Simulation summary

[r2SCAN] cubic Ac1 H8 La3 in Pm-3m: minimum La–H interatomic distance = 2.46 Å, minimum Ac–H interatomic distance = 2.55 Å
[r2SCAN] monoclinic In2 Pd2 Pt3 in C2/m: V_zz at the Pd nucleus = -1.94 ×10²¹ V/m², η of the EFG at Pd = 0.33, absolute value of the nuclear quadrupole coupling constant of palladium = 31.0 MHz, highest NQR transition frequency for Pd = 9.11 MHz, V_zz at the In nucleus = 6.03 ×10²¹ V/m², η of the EFG at In = 0.04
[r²SCAN+rVV10] tetragonal Bi1 Hf1 Sn1 in P4/nmm: elastic modulus c11 = 153 GPa, elastic modulus c12 = 76.1 GPa, elastic modulus c13 = 48.9 GPa, elastic modulus c33 = 177 GPa, elastic modulus c44 = 48.2 GPa, elastic modulus c66 = 89.8 GPa
[r²SCAN shifted to the HSE06 gap] tetragonal Cd2 Ga1 K1 O4 in I-42m: RI (long-wavelength limit) = 1.94, optical permittivity ε_opt = 3.76, 589 nm refractive index = 2.04, Δn (long-wavelength limit) = 0.068, birefringence (λ = 589 nm) = 0.032, direct absorption onset at α = 1 μm⁻¹ = 2.44 eV